Computed values

Task: estimate the DFT-r2SCAN result for tetragonal In2B3N5 (No. 119) (pressure: 8 GPa).
Answer: relative volume change -3.001 %

Q: What does DFT-r2SCAN give for Ni3Sb (P63/mmc) (at 20 GPa)?
A: The relative volume change is -8.316 %.

Q: What does DFT-r2SCAN give for rhombohedral Ti3MoCu3 (No. 160) (pressure: 3 GPa)?
A: The relative volume change is -2.075 %.

Task: estimate the DFT-r2SCAN result for Ca6W2N6O (R-3) (at 3 GPa).
Answer: relative volume change -3.552 %

Task: estimate the DFT-r2SCAN result for AlAuB4 (P6/mmm) (at 12 GPa).
Answer: relative volume change -5.909 %

Q: What does r2SCAN+D3(BJ) give for hexagonal Al3B5N8 (No. 187) (pressure: 4 GPa)?
A: The relative volume change is -10.68 %.

Q: What does r2SCAN+rVV10 give for rhombohedral ordered Sn2.5Si0.5C2 (No. 160) (pressure: 4 GPa)?
A: The relative volume change is -4.389 %.

Q: What does DFT-r2SCAN give for tetragonal Pb2SnZnTe4 (No. 123) (pressure: 2 GPa)?
A: The relative volume change is -4.231 %.

Q: What does DFT-r2SCAN give for Pb2Zn2SeTe3 (P-4m2) (at 1.5 GPa)?
A: The relative volume change is -3.962 %.

Q: What does DFT-r2SCAN give for Ti2ZrRuN4 (P-6m2) (at 9 GPa)?
A: The relative volume change is -3.342 %.

Q: What does DFT-HSE06 give for rhombohedral AgBiSe2 (pressure: 3 GPa)?
A: The relative volume change is -4.543 %.

Q: What does DFT-r2SCAN give for Hf3In2 (R-3m) (at 2 GPa)?
A: The relative volume change is -1.707 %.